Within DFT-PBEsol, Fe2Co9Pd (space group P3m1) (+1% [0001] uniaxial strain) is found to have a lattice constant a of 2.494 Å, a lattice constant c of 24.50 Å, a density of 9.421 g/cm³, a mean distance to the nearest neighbour of 2.448 Å, a shortest distance from Pd to its first shell of neighbours of 2.494 Å and a longest distance from Pd to its first shell of neighbours of 2.676 Å.
Within DFT-PBEsol, CuMoF6 (space group R-3) is found to have a lattice constant a of 5.073 Å, a lattice constant c of 14.05 Å, a density of 4.350 g/cm³ and a mean distance to the nearest neighbour of 1.936 Å.
ThSi2-type YSi2 (space group I41/amd) (+1% isotropic strain within the (110) plane) was studied in DFT-r2SCAN, where its lattice constant a equals 3.984 Å, its lattice constant c equals 14.70 Å, its density equals 4.132 g/cm³, its mean distance to the nearest neighbour equals 2.586 Å, its shortest distance from Si to its first shell of neighbours equals 2.357 Å and its longest distance from Si to its first shell of neighbours equals 2.414 Å. Experiment gives unstrained YSi2 (alpha-ThSi2 type, I41/amd) a = 4.04, c = 13.42 Å. Experiment gives unstrained YSi2 (tetragonal, I41/amd) a density of 4.39 g/cm³ (theoretical density).
Within DFT-PBEsol, Pd is found to have a lattice constant a of 3.873 Å, a density of 12.16 g/cm³ and a mean distance to the nearest neighbour of 2.739 Å. When it is measured, a = 3.89 Å (fcc, 298 K) and the density is 12.02 g/cm³ (wrought metal).